DFT results

* orthorhombic Nb2O2(SO4)3 in Pna2_1: r2SCAN hole effective mass along a 18 m_0, hole effective mass along the c axis 47 m_0
* orthorhombic ZnTeO4 in Pnc2: r2SCAN energy separation between the two highest valence bands 0.46 eV
* Cs4SrF6 in R-3c: r2SCAN mn* parallel to the (001) plane 0.51 m_0, me* along c 0.55 m_0
* monoclinic C14H14Br2NbO4 in C2/c: HSE06 calculated direct gap Eg^dir 2.12 eV
* HfZrCu3 in Cmcm: r2SCAN ΔHf -0.12 eV/atom
* tetragonal Y2Pd5Sn2 in P4/mmm, 119Sn Mössbauer effect: r2SCAN Sn IS vs. CaSnO3 or SnO2 1.57 mm/s, Mössbauer quadrupole splitting of tin -0.81 mm/s, EFG tensor eigenvalue Vzz for Sn 9.73 ×10²¹ V/m², EFG asymmetry (Sn) 0.00
* orthorhombic Y2AuSi in Amm2: r2SCAN product of resistivity and electron mean free path along the least favourable axis 54.9 ×10⁻¹⁶ Ω m²
* pyrochlore ytterbium ruthenate: r2SCAN normalized volume derivative of the magnetic moment, (V/M)(dM/dV) 0.16, hydrostatic bulk modulus 198 GPa
* Y8CoAu2 in C2/m: r2SCAN C44 32.2 GPa, C55 16.9 GPa, C66 32.9 GPa, C15 -1.0 GPa, C25 0.2 GPa, C35 -6.9 GPa
* CaAg6Sn2 in P4/mmm: r2SCAN real part of the relative permittivity at 633 nm -7.8, ε″(633 nm) 15
* orthorhombic SrCaPd2Zn in Imm2: r2SCAN average Bader volume of Sr 19.6 Å³, average Bader volume of Ca 15.3 Å³, average Bader volume of Pd 28.4 Å³, average Bader volume of Zn 21.5 Å³
* tetragonal ScHfFeRh in P4mm: r2SCAN modulus of the hafnium nuclear quadrupole coupling e²Qq/h 35.7 MHz, highest zero-field quadrupole resonance frequency of the Hf nuclei 7.09 MHz, EFG tensor eigenvalue Vzz for Fe 1.20 ×10²¹ V/m², EFG asymmetry (Fe) 0.10, EFG tensor eigenvalue Vzz for Rh -1.61 ×10²¹ V/m², EFG asymmetry (Rh) 0.88